According to PBEsol, with HSE06's band energies, trigonal thallium lanthanum cadmium selenide TlLaCd₂Se₄ [P3̄m1] (carriers: electrons) has a percentage of n-type resistivity due to acoustic-phonon scattering, rounded to the nearest 5% of 0.0 % and an electron density-of-states effective mass (HSE06) of 0.18 m₀.
At the PBEsol, with HSE06's band energies level, cadmium metagermanate ilmenite (carriers: electrons) shows a percentage of n-type resistivity due to acoustic-phonon scattering, rounded to the nearest 5% of 0.0 % and an electron density-of-states effective mass (HSE06) of 0.24 m₀.
According to PBEsol, with HSE06's band energies, trigonal BiPbTeI₃ [P3m1] (carriers: electrons) has a percentage of n-type resistivity due to acoustic-phonon scattering, rounded to the nearest 5% of 5 % and an electron density-of-states effective mass (HSE06) of 0.64 m₀.
At the PBEsol, with HSE06's band energies level, rhombohedral rubidium thallium oxide RbTlO₂ [R3̄m] (carriers: electrons) shows a percentage of n-type resistivity due to acoustic-phonon scattering, rounded to the nearest 5% of 0.0 % and an electron density-of-states effective mass (HSE06) of 0.30 m₀.